Simulation summary

HSE12s run on CsCl-type ScRu finished: electronic density of states near the Fermi level (within about 0.4 eV) = 0.504 states/eV per atom